Simulation summary

Formula & Symmetry & Case & Functional & Remark & Result \\
\hline
cubic C & Fd3̄m & substitutional B impurity neighboring a substitutional Si impurity, S = 1/2 center, net charge 0, symmetry ~C3v & PBEsol on HSE06 geometries & - & sum of B atomic spin populations 0.26 electrons; sum of C atomic spin populations 0.58 electrons; sum of Si atomic spin populations 0.16 electrons \\
hexagonal BN & - & Be dopant on a B site, measured host lattice constants, roughly C2v-symmetric defect with q = 0 and spin quantum number 1/2 & r2SCAN on HSE06 geometries & - & sum of B atomic spin populations -0.08 electrons; sum of Be atomic spin populations -0.01 electrons; sum of N atomic spin populations 1.09 electrons \\
4H-SiC & P6₃mc & B dopant on a Si site neighboring a Cl dopant on a C site, 4H, charge state -1, S = 1/2, hexagonal C and quasi-cubic Si sites, approximately C1 symmetry & PBEsol on HSE06 geometries & - & sum of B atomic spin populations 0.00 electrons; sum of C atomic spin populations 0.32 electrons; sum of Cl atomic spin populations 0.02 electrons; sum of Si atomic spin populations 0.66 electrons \\
cubic MgO & Fm3̄m & B dopant on a Mg site neighboring an O vacancy defect, charge state 0, total spin 1/2, point group approx. Cs & PBEsol on HSE06 geometries & - & sum of B atomic spin populations 0.50 electrons; sum of Mg atomic spin populations 0.25 electrons; sum of O atomic spin populations 0.25 electrons \\
Si2N2O & Cmc21 & B on Si's site next to B on Si's site, charge -1, spin 1/2, about C1 symmetry & PBEsol on HSE06 geometries & - & sum of B atomic spin populations -0.02 electrons; sum of N atomic spin populations 0.88 electrons; sum of O atomic spin populations 0.12 electrons; sum of Si atomic spin populations 0.02 electrons \\
zircon-type HfSiO₄ & - & B dopant on a Si site neighboring a F dopant on an O site, charge state -1, total spin 1/2, point group approx. Cs & PBEsol on HSE06 geometries & this charge is never the stable one & sum of B atomic spin populations 0.36 electrons; sum of F atomic spin populations 0.00 electrons; sum of Hf atomic spin populations 0.15 electrons; sum of O atomic spin populations 0.34 electrons; sum of Si atomic spin populations 0.15 electrons \\